{"formula": "Sn3Se4 (tin selenide)", "sg": "#55", "xc": "MACE-MPA-0 (machine-learned potential)", "remark": "doubtful: it relaxed to a cell whose proportions differ from the given one's by over 8%", "modulus of rigidity (Hill average) [GPa]": 14.40, "Hill Young's modulus E_H [GPa]": 34.98, "ν_H": 0.214, "longitudinal wave speed c_L in a polycrystal [km s⁻¹]": 2.764, "speed of sound (shear waves, polycrystal) [km s⁻¹]": 1.666, "Debye temperature from elastic constants [K]": 175.1}
{"formula": "HfNbAg intermetallic", "sg": "#107", "case": "at the lattice parameters of HfZrAg", "xc": "MACE-MPA-0 (machine-learned potential)", "modulus of rigidity (Hill average) [GPa]": 15.54, "Hill Young's modulus E_H [GPa]": 43.61, "stiffness matrix element C11 [GPa]": 90.91, "stiffness matrix element C12 [GPa]": 57.89, "stiffness matrix element C13 [GPa]": 77.40, "stiffness matrix element C33 [GPa]": 84.76}
{"formula": "BaPd2Al5 intermetallic", "sg": "#71", "xc": "PET-OMat-S (machine-learned potential)", "modulus of rigidity (Hill average) [GPa]": 38.47, "Hill Young's modulus E_H [GPa]": 96.93, "ν_H": 0.260, "longitudinal wave speed c_L in a polycrystal [km s⁻¹]": 4.875, "speed of sound (shear waves, polycrystal) [km s⁻¹]": 2.776, "Debye temperature from elastic constants [K]": 337.5}
{"formula": "W5TiNi2", "sg": "P-4m2", "xc": "PET-OMat-S (machine-learned potential)", "modulus of rigidity (Hill average) [GPa]": 99.95, "Hill Young's modulus E_H [GPa]": 264.3, "stiffness matrix element C11 [GPa]": 471.6, "stiffness matrix element C12 [GPa]": 147.3, "stiffness matrix element C13 [GPa]": 134.2, "stiffness matrix element C33 [GPa]": 456.5}
{"formula": "WSi4C5", "sg": "#160", "xc": "MACE-MPA-0 (machine-learned potential)", "modulus of rigidity (Hill average) [GPa]": 130.3, "Hill Young's modulus E_H [GPa]": 323.5, "stiffness matrix element C11 [GPa]": 389.2, "stiffness matrix element C12 [GPa]": 114.7, "stiffness matrix element C13 [GPa]": 103.5, "stiffness matrix element C33 [GPa]": 453.0}
{"formula": "MgSc2Se4", "sg": "I-4", "xc": "PET-OMat-S+D3(BJ) (machine-learned potential)", "modulus of rigidity (Hill average) [GPa]": 8.00, "Hill Young's modulus E_H [GPa]": 21.86, "stiffness matrix element C11 [GPa]": 32.99, "stiffness matrix element C12 [GPa]": 23.98, "stiffness matrix element C13 [GPa]": 24.20, "stiffness matrix element C33 [GPa]": 33.00}
{"formula": "HfTa2Fe3", "sg": "P4/mmm", "xc": "PET-OMat-S (machine-learned potential)", "modulus of rigidity (Hill average) [GPa]": 66.17, "Hill Young's modulus E_H [GPa]": 177.8, "stiffness matrix element C11 [GPa]": 291.6, "stiffness matrix element C12 [GPa]": 140.7, "stiffness matrix element C13 [GPa]": 140.0, "stiffness matrix element C33 [GPa]": 279.3}
{"formula": "BaPrAlO4", "sg": "I4mm", "xc": "SevenNet-l3i5 (machine-learned potential)", "remark": "doubtful: it relaxed to a cell whose proportions differ from the given one's by over 8%", "modulus of rigidity (Hill average) [GPa]": 65.37, "Hill Young's modulus E_H [GPa]": 164.8, "stiffness matrix element C11 [GPa]": 208.2, "stiffness matrix element C12 [GPa]": 97.91, "stiffness matrix element C13 [GPa]": 80.50, "stiffness matrix element C33 [GPa]": 131.7}
{"formula": "V4GaC2As", "sg": "#187", "xc": "PET-OMat-S (machine-learned potential)", "modulus of rigidity (Hill average) [GPa]": 113.9, "Hill Young's modulus E_H [GPa]": 280.0, "stiffness matrix element C11 [GPa]": 300.3, "stiffness matrix element C12 [GPa]": 91.18, "stiffness matrix element C13 [GPa]": 122.7, "stiffness matrix element C33 [GPa]": 279.7}
{"formula": "Sr4AuIn3 intermetallic", "sg": "#25", "xc": "SevenNet-0 (machine-learned potential)", "modulus of rigidity (Hill average) [GPa]": 9.74, "Hill Young's modulus E_H [GPa]": 26.34, "ν_H": 0.352, "longitudinal wave speed c_L in a polycrystal [km s⁻¹]": 2.839, "speed of sound (shear waves, polycrystal) [km s⁻¹]": 1.356, "Debye temperature from elastic constants [K]": 138.8}
{"formula": "TiFeB2 (titanium iron boride)", "sg": "#14", "xc": "PET-OMat-S (machine-learned potential)", "modulus of rigidity (Hill average) [GPa]": 159.1, "Hill Young's modulus E_H [GPa]": 380.1, "ν_H": 0.195, "longitudinal wave speed c_L in a polycrystal [km s⁻¹]": 8.629, "speed of sound (shear waves, polycrystal) [km s⁻¹]": 5.313, "Debye temperature from elastic constants [K]": 831.9}
{"formula": "Bi2OS2", "sg": "#129", "xc": "vdW-DF-C09", "modulus of rigidity (Hill average) [GPa]": 31.94, "Hill Young's modulus E_H [GPa]": 83.24, "stiffness matrix element C11 [GPa]": 138.6, "stiffness matrix element C12 [GPa]": 78.05, "stiffness matrix element C13 [GPa]": 40.00}